Crystal, Space group, System, experiment, Functional, Electron work function [eV]
Fe2P-type GePt2 (10-10) surface, No. 189, film thickness 17.8 Å, -, DFT (r2SCAN), 5.1
rocksalt NZr (0 0 1) surface, No. 225, film thickness 11.5 Å, NZr (Fm-3m): work function 3.9 eV, DFT (PBE), 2.3